First-principles data

Crystal, Case, Theory, Remark, Result
ZnEt2 adsorbed on bare monoclinic HfO2(001), "coverage 0.95 per nm², intact", rev-vdW-DF2//r2SCAN+rVV10, "not checked against measurements; the surface is metastable, as it has a lower form", adsorption energy (negative if bound) -1.30 eV
"acetylacetone (enol) adsorbed on fluorinated bixbyite Y2O3(111), with 3.1 bridging F per nm²", "coverage 0.52 per nm², intact", r2SCAN+rVV10, "not checked against measurements; at best metastable, as a reacted form is lower in r2SCAN+rVV10", adsorption energy (negative if bound) -1.63 eV
"OH adsorbed on hydroxylated α-Al2O3(0001), with 15.3 bridging OH per nm²", "coverage 0.73 per nm², intact", rev-vdW-DF2//r2SCAN+rVV10, "not checked against measurements; at best metastable, as a reacted form is lower in r2SCAN+rVV10", adsorption energy (negative if bound) -0.66 eV
Ru(EtCp)2 adsorbed on bare Co(0001), "coverage 0.68 per nm², intact", vdW-DF2, the same calculation in r2SCAN+rVV10 missed its lab check, adsorption energy (negative if bound) -0.66 eV
SiF4 adsorbed on the amorphous SiO2 surface carrying 4.1 OH per square nanometre, "coverage 0.69 per nm², intact", r2SCAN+rVV10, "this method missed its lab check; one small patch, and a learned potential made the glass; the surface is metastable, as it has a lower form", adsorption energy (negative if bound) -0.53 eV
NbCl5 adsorbed on Ru(0001) precovered with 1 ML H in fcc hollows, "coverage 0.99 per nm², intact", vdW-DF2, not checked against measurements, adsorption energy (negative if bound) -0.48 eV
"SiH4 adsorbed on CH3-terminated Si(111), with one CH3 on each top Si atom", "coverage 0.87 per nm², intact", RPA+rSE@PBEsol//r2SCAN+rVV10, not checked against measurements, adsorption energy (negative if bound) -0.13 eV
HfCp(NMe2)3 adsorbed on β-Si3N4(0001) with 6.0 F and 6.0 NH per nm², "coverage 0.67 per nm², intact", rev-vdW-DF2//r2SCAN+rVV10, not checked against measurements, adsorption energy (negative if bound) -0.56 eV
"H2O adsorbed on TiN(111), with a full layer of F in the places of the next N", "coverage 1.08 per nm², intact", vdW-DF2, not checked against measurements; an idealized termination, adsorption energy (negative if bound) -0.14 eV
TiF4 on the bare (101) surface of anatase TiO2, "coverage 0.86 per nm², intact", r2SCAN+rVV10, not checked against measurements, adsorption energy (negative if bound) -1.59 eV
adsorbed NiI2 on Ni(111), -, rev-vdW-DF2, this method missed its lab check, "adsorption energy (negative if bound) -4.16 eV; formation energy (against Ni(s), HI(g) and H2(g)) -3.27 eV"
"H2O on Si-terminated MnP-type RhSi(011), axes b < a < c", -, rev-vdW-DF2, this method missed its lab check, adsorption energy (negative if bound) -0.65 eV
CH4 on the bare rhodium (111) surface, "coverage 1.01 per nm², intact", vdW-DF2, the same calculation in r2SCAN+rVV10 missed its lab check, adsorption energy (negative if bound) -0.14 eV
adsorbed N(CH3)3 on W(110), -, r2SCAN+rVV10//rev-vdW-DF2, the same calculation in rev-vdW-DF2 missed its lab check, "adsorption energy (negative if bound) -1.43 eV; formation energy (against CH4(g), NH3(g) and H2(g)) 1.53 eV"
TiCl4 adsorbed on the clean p(2×2) Si0.5Ge0.5(100) surface with buckled dimers, "coverage 0.82 per nm², intact", ωB97M-V//r2SCAN+rVV10, "the same calculation in r2SCAN+rVV10 missed its lab check; its spin isn't that in which it was relaxed; partly dissociated, with a bond stretched by over 18%; one random arrangement of the alloy; at best metastable, as a reacted form is lower in r2SCAN+rVV10", adsorption energy (negative if bound) -2.09 eV
"ZnEt2 adsorbed on fluorinated monoclinic ZrO2(-111), with 18.0 F per nm²", "coverage 0.75 per nm², intact", HSE06-D3//r2SCAN+rVV10, "not checked against measurements; the surface is metastable, as it has a lower form; a bond of the surface opens", adsorption energy (negative if bound) -0.77 eV
"2,2,6,6-tetramethyl-3,5-heptanedione (enol) adsorbed on Mo(110), with half a layer of O in threefold hollows (2×1)", "coverage 0.55 per nm², intact", rev-vdW-DF2, "not checked against measurements; at best metastable, as a reacted form is lower in r2SCAN+rVV10", adsorption energy (negative if bound) -1.05 eV
Ge(100)-(2×1) with one Cl on each dimer atom and adsorbed H2O, "coverage 0.78 per nm², intact", rev-vdW-DF2//r2SCAN+rVV10, not checked against measurements, adsorption energy (negative if bound) -0.50 eV
adsorbed AlH2(N(CH3)2) on RhAl(110) with Al/Rh termination, -, rev-vdW-DF2, this method missed its lab check, "adsorption energy (negative if bound) -3.19 eV; formation energy (against Al(s), CH4(g), NH3(g) and H2(g)) -0.82 eV"
"Hf(OiPr)4 adsorbed on 4H-SiC(0001), with one OH on each top Si atom", "coverage 0.56 per nm², intact", HSE06-D3//r2SCAN+rVV10, "not checked against measurements; an idealized termination; counts from the monomer, though the vapour can be largely dimers", adsorption energy (negative if bound) -1.16 eV